DFT results

Er7I12Ir (No. 148); HSE06 (remark: 4f levels left out); theoretical band gap 0.72 eV